PET-OMat-S+D3(BJ) (machine-learned potential) gives trigonal Mg3Zn3TeSe5 [P31m, trigonal] a formation energy of -0.88 eV atom⁻¹.

DFT-LDA predicts that monoclinic CrAsSe4 [P2/m, monoclinic] has an electronic density of states near the Fermi level (within about 0.2 eV) of 0.496 states/eV per atom, a spin polarisation near the Fermi level of 17.22 % and a highest spin moment of any atom of 2.205 μ_B.

DFT (PBE) predicts that Hf2CN [R-3m] has an electronic density of states near the Fermi level (within about 0.4 eV) of 0.230 states/eV per atom.

AM05 gives Ti [Fm-3m] a computed bandgap energy of 0.00 eV. Experiment gives Ti (hexagonal) a band gap of 0 eV (a metal, no gap).

SevenNet-0+D3(BJ) (machine-learned potential) predicts that a neutral gallium vacancy in trigonal ordered In0.75Ga0.25Se [P3m1, trigonal] (32-atom cell, from the pure elements) has a formation energy of 1.54 eV.

r2SCAN meta-GGA gives the (11-20) surface of TiNbInC [P-6m2] (6.3 Å film) a WF of 3.63 eV.

DFT (PBE) predicts that a neutral Al-on-Cu antisite in NiCuAl [Imm2] (27-atom cell) has an electronic density of states near the Fermi level (within about 0.4 eV) of 0.428 states/eV per atom.

DFT (PBEsol) predicts that the (11-20) surface of NaNbO3 [R3c] (5.5 Å film) has an electron affinity (EA) of 2.50 eV.

HSE06+D3(BJ) gives the (010) monoclinic ordered GaAs0.25Sb0.75 surface [Cm, monoclinic] (8.5 Å film) an IP of 5.02 eV.

r2SCAN meta-GGA predicts that the (111) AuCu3-type LuGa3 surface (12.0 Å film) (remark: doubtful) has a WF of 4.13 eV.

PET-OMat-S (machine-learned potential) predicts that ScInN2 [P4/mmm] has a formation energy of -0.79 eV atom⁻¹.

DFT (PBEsol) gives the (11-20) trigonal Si3C surface [P3m1, trigonal] (10.1 Å film) a WF of 4.67 eV.